Mn3Pd7 [C2/m], (30-1) surface / r2SCAN+rVV10 / work function 4.67 eV
Co₃Ni [P6₃/mmc], (0001) facet / DFT (r2SCAN) / work function 4.93 eV
NbW₄ [C2/m], (100) facet / DFT (r2SCAN) / work function 3.94 eV
purple plague (AuAl2) [Fm-3m], (111) surface / DFT (r2SCAN) / work function 4.50 eV
YNi₄Ge₂ [P4₂/mnm], (210) facet, NM calculation / DFT (r2SCAN) / work function 3.93 eV
TaNb₁₂In₃ [Pmmm], (122) facet / DFT (r2SCAN) / work function 4.00 eV
Fe₁₃Si₂ [P1̄], (221) facet / DFT (r2SCAN) / work function 4.73 eV
CoGa₂Al₆ [P6̄2m], (101̄2) facet, NM calculation / DFT (r2SCAN) / work function 4.23 eV
W₃Mo [Fm3̄m], (110) facet / DFT (r2SCAN) / work function 4.79 eV
Sc3Cu [Pnma], (031) surface / DFT (r2SCAN) / work function 3.72 eV
Pt4Cu5Al [P-1], (122) surface / DFT (r2SCAN) / work function 5.13 eV
Sc₅Si₂S₂ [Cmce], (100) facet / DFT (r2SCAN) / work function 3.39 eV
MgRh₂Sn [Fm3̄m], (110) facet / DFT (r2SCAN) / work function 4.49 eV
Cu₂AlSi₂ [P4/nmm], (112) facet / DFT (r2SCAN) / work function 4.58 eV
Ni4Sn [Imma], (100) surface / DFT (r2SCAN) / work function 4.66 eV
Sc₃CuSi₂ [Pnma], (013) facet / r2SCAN+rVV10 / work function 4.06 eV
W [Im-3m], (110) surface / DFT (r2SCAN) / work function 4.87 eV; vs experimental value: work function = 5.22 eV (single crystal, (110) face, field emission)
Sc₃IrZn₂ [P3̄m1], (101̄2) facet / DFT (r2SCAN) / work function 3.42 eV
Ta₂Be [I4/mcm], (101) facet / DFT (r2SCAN) / work function 4.05 eV
Y₂Ir₃Si [R3̄m], (112̄6) facet / DFT (r2SCAN) / work function 3.64 eV
ScPt2Si [Cmcm], (130) surface / DFT (r2SCAN) / work function 4.38 eV
CoPt3 [Pm-3m], (221) surface / DFT (r2SCAN) / work function 5.08 eV
KPt₂ [Fd3̄m], (111) facet / DFT (r2SCAN) / work function 2.52 eV
Pd₂RhTe₂ [Ibam], (010) facet / r2SCAN+rVV10 / work function 4.51 eV